{"formula": "TaNi2Si2", "sg": "I4/mmm", "xc": "DFT-PBEsol", "density of states N(E) averaged over approximately E_F ± 0.2 eV [states/eV per atom]": 0.489}
{"formula": "NbTaSi2C4", "sg": "P3m1", "case": "-2.4% uniaxial strain along [11-20], other dimensions held", "xc": "r2SCAN+SOC", "density of states N(E) averaged over approximately E_F ± 0.2 eV [states/eV per atom]": 0.356, "elastic strain energy [meV per atom]": 9.209, "uniaxial stress (+ tensile, − compressive) [GPa]": -10.19}
{"formula": "Nb6AlBi", "sg": "Pm-3", "xc": "DFT-r2SCAN", "density of states N(E) averaged over approximately E_F ± 0.2 eV [states/eV per atom]": 1.244}
{"formula": "ZrPtSi2", "sg": "R-3m", "xc": "DFT-PBEsol", "density of states N(E) averaged over approximately E_F ± 0.2 eV [states/eV per atom]": 0.229, "mean Fermi speed [10⁵ m/s]": 5.880, "G_H [GPa]": 60.06, "E_Hill [GPa]": 160.3, "elastic stiffness c11 [GPa]": 287.6, "elastic stiffness c12 [GPa]": 144.1}
{"formula": "TlSiO3", "sg": "P-31m", "xc": "PBEsol+D3(BJ)", "density of states N(E) averaged over approximately E_F ± 0.2 eV [states/eV per atom]": 0.044}
{"formula": "NiSi", "sg": "Pmmn", "xc": "MS-B86bl", "density of states N(E) averaged over approximately E_F ± 0.2 eV [states/eV per atom]": 0.266, "mean Fermi speed [10⁵ m/s]": 5.925}
{"formula": "ScV3O6", "sg": "R3", "xc": "PBEsol+SOC", "density of states N(E) averaged over approximately E_F ± 0.2 eV [states/eV per atom]": 0.709, "maximum spin magnetic moment on a single atom [Bohr magnetons]": 1.879, "maximum on-site orbital magnetic moment (absolute value) [Bohr magnetons]": 0.045}
{"formula": "D019 WCo3", "sg": "P63/mmc", "case": "-2% uniaxial strain along [0001]", "xc": "DFT-HSE06", "density of states N(E) averaged over approximately E_F ± 0.2 eV [states/eV per atom]": 0.265, "spin polarisation near the Fermi level [%]": -13.98, "maximum spin magnetic moment on a single atom [Bohr magnetons]": 1.152}
{"formula": "ScRh2CuB", "sg": "P4/mmm", "xc": "DFT-HSE06", "density of states N(E) averaged over approximately E_F ± 0.2 eV [states/eV per atom]": 0.211, "elastic stiffness c11 [GPa]": 375.5, "elastic stiffness c12 [GPa]": 148.3, "elastic stiffness c13 [GPa]": 79.36, "elastic stiffness c33 [GPa]": 336.8, "elastic stiffness c44 [GPa]": -2.84}
{"formula": "Cu3SbS4", "sg": "P-43m", "xc": "revTPSS", "density of states N(E) averaged over approximately E_F ± 0.2 eV [states/eV per atom]": 0.259}
{"formula": "hcp Ru", "sg": "P63/mmc", "case": "+1% uniaxial strain along [1-100]", "xc": "DFT-HSE06", "density of states N(E) averaged over approximately E_F ± 0.2 eV [states/eV per atom]": 0.628, "mean Fermi speed [10⁵ m/s]": 8.169, "elastic strain energy [meV per atom]": 2.522, "uniaxial stress (+ tensile, − compressive) [GPa]": 5.884}
{"formula": "TiVS3Se", "sg": "Cm", "xc": "r2SCAN+rVV10", "density of states N(E) averaged over approximately E_F ± 0.2 eV [states/eV per atom]": 0.330, "spin polarisation near the Fermi level [%]": 76.48, "maximum spin magnetic moment on a single atom [Bohr magnetons]": 1.196}